Simulation summary

| Crystal | Symmetry | System | Theory | Median mean free path Λ of thermal energy carriers [nm] | Median vg of heat-carrying phonons [km s⁻¹] | Median heat-carrier lifetime [ps] |
|---|---|---|---|---|---|---|
| O7P2V | No. 4 | 300 K | r2SCAN+U | 10 | 3.0 | 3.4 |
| As2STe2 | No. 2 | 600 K | r2SCAN+rVV10 | 8.3 | 1.4 | 5.7 |